First-principles data

Compound; Symmetry; Functional; Result
Al3BAs4; Amm2; HSE06; computed direct band gap 1.217 eV
beryllium magnesium telluride Be3MgTe4; P-43m; WC; V/N 24.8 Å³ per atom